DFT results

formula  symmetry  case  functional  remark  residual (zero-temperature) resistivity [μΩ-cm]  concentration-normalised residual resistivity of the defects [μΩ cm per % of sites]
IrAl  Pm-3m  randomly placed Si atoms on Al sites, 6.1 per 100 lattice sites, or 12% of the Al sites, atoms at rest, averaged over directions  PBEsol + Kubo-Greenwood  the extrapolation to zero broadening is over 20% unsure; unreliable and perhaps mostly an artifact, as the method gives even the perfect crystal a sizable resistivity; a cell changed shape, which a film might not allow  4.5  0.73